- silicon dangling bond back-bonded to three N atoms with an H atom added, near the interface of Si₃N₄ on the polar faces of Al₀.₂₅Ga₀.₇₅N, 5.1 Å into the amorphous Si3N4 from interface 2, the N face, (000-1), of Al0.25Ga0.75N against Si3N4: HISS (remark: one site in one model; shallow levels aren't counted; a lower structure may be missing; a form with H as a separate proton is probably lower) stable charge from the valence band maximum to the conduction band minimum of Al₀.₂₅Ga₀.₇₅N 0.00 e